Calculated properties

HSE06 on r2SCAN+rVV10 geometries gives anatase TiO2 with 2 In for Ti and 2 F for O in 8 formula units (lowest arrangement found, stress-free) (remark: the same calculation in r2SCAN+rVV10 missed its lab check; these methods wrongly put other TiO2 phases below rutile) a relative phase energy E − E(rutile) of -34.8 meV per formula unit.